Calculated properties

Calculations on Cs₂LiIrBr₆ (P3̄m1) with r²SCAN yield a volume of 32 Å3/atom.